Compound & System & Functional & Remark & Result \\
\hline
AlN (aluminum nitride) & Ga-on-Al substitution paired with a native N interstitial, charge +1, spin 1, about Cs symmetry, nucleus: Al with 4 N at 1.86 to 1.90 Å, 5.28 Å from the atom with the most spin, mean of 2 alike & PBEsol on HSE06 geometries & - & ²⁷Al quadrupolar coupling constant -2.63 MHz; ∫(ρ↑ − ρ↓) dV over the atom's Voronoi cell 0.005 electrons \\
corundum (aluminum oxide) & Ca-on-Al substitution, charge +2, spin 3/2, about C3 symmetry, nucleus: Al with 6 O at 1.80 to 2.04 Å, 2.0 Å from the atom with the most spin, mean of 3 alike & HSE06 & the ground state is unsure & ²⁷Al quadrupolar coupling constant 5.35 MHz; asymmetry parameter η 0.27; ∫(ρ↑ − ρ↓) dV over the atom's Voronoi cell -0.007 electrons; spin-up minus spin-down s occupation in the atom's PAW sphere -0.002 electrons; Np↑ − Np↓ in the atom's PAW sphere -0.003 electrons; atomic d spin population ρd (PAW sphere) -0.002 electrons \\